DFT results

[r2SCAN] Ta7HfC8 [P2/m, #10], neutral vacant Ta site (site 2 of 5), 32-atom supercell, referenced to the pure elements: formation energy = 4.03 eV
[optB88-vdW] W3TaS3Se5 [Cm, #8], neutral Ta interstitial, 24-atom supercell, referenced to the pure elements (remark: doubtful: it includes the strain energy of another functional's geometry): formation energy = 1.91 eV
[HISS+SOC] (100)-oriented Sc2As surface [P4/nmm, #129], t_film = 11.8 Å: computed band gap = 0.00 eV
[PBEsol] GaAl2InP3As [Pm, #6]: bulk modulus = 77 GPa
[PBEsol] Y5RuCu4 [P4/mmm], (110) surface, 4.8 Å film: surface energy = 1.18 J/m²
[HSE06] Ti3Si2Ge4 [C2, #5]: formation energy = -0.45 eV per atom
[HSE06+D3(BJ)] Bi4Sb2Se4Te5 [P1, #1], Si-for-Sb substitution (next to 4 Se and 2 Te), 1 of 4 replaced: substitution energy = 0.71 eV
[PBEsol] PbLaO2Cl [P2_1/m, #11] (remark: without LO-TO splitting): highest zone-center phonon frequency = 465 cm⁻¹
[HSE06+D3(BJ)] Sn4GeS4Se6 [P3m1, #156], In-for-Sn substitution (site 2 of 4), 1 of 12 replaced: computed widest gap near the Fermi level = 0.452 eV, computed gap between filled and empty levels = 0.000 eV
[PBEsol] (010)-oriented In4BaSb2 surface [C2/m, #12], t_film = 10.2 Å: work function = 3.75 eV
[LDA] Ga13Mg3 [Amm2, #38] (remark: doubtful): density of states within about 0.4 eV of the Fermi level = 0.407 states/eV per atom
[r2SCAN+SOC] LaPt2B2C (lanthanum platinum borocarbide) [I4/mmm, #139], (100) surface, t_film = 3.8 Å (remark: doubtful: it includes the strain energy of another functional's geometry): surface energy = 1.72 J/m²